formula & system & functional & remark & V_O filling energy per ½Cl2 (charge 0 vacant, +1 occupied, εF at the CBM, negative if energy is released) [eV] & V_O filling energy per ½Cl2 (charge +2 vacant, +1 occupied, εF at the CBM, negative if energy is released) [eV] \\
\hline
Cl_O in low-density a-InGaZnO4 (5.53 g/cm³) & on O site, pre-defect bond distances 1.87 Å to Ga and 2.11/2.24/2.42 Å to In & HISS & a learned potential made the glass; not checked against measurements; one site in one model; includes a lasting rearrangement of the glass & -0.84 & -1.82 \\